DFT results

| Compound | Space group | Theory | Remark | ΔEf [eV/atom] |
|---|---|---|---|---|
| HgLi2Br2I2 | P1 | TM | doubtful: it includes the strain energy of another functional's geometry | -1.1 |
| Zn2Pb3Te5 | I-4m2 | PBEsol | - | -0.2 |